DFT results

[r2SCAN+rVV10] α-cristobalite SiO2(101) with a single-silanol surface concentration of 4.9 × 10¹⁴ cm⁻², reaction O-H* + Ta(NtBu)(NEtMe)3 → O-Ta(NtBu)(NEtMe)2* + HNEtMe (first ligand exchange), 1.63 nm² supercell: calculated initial band gap Eg of the thin slab with its surface states = 6.71 eV, calculated E_LUMO − E_HOMO of the thin slab after the step (surface states counted, any volatile product removed) = 4.47 eV
[r2SCAN+rVV10] initially clean Si(100)-p(2×2) with buckled dimers after adsorption of 13.5 N atoms per nm², 1.18 nm² surface cell (remark: a rebuilt layer, which a real surface needn't reach; this method missed its lab check on level shifts): vacuum level offset between the modified and unmodified surfaces (modified minus unmodified), referenced to the bulk-like region of the slab = -0.35 eV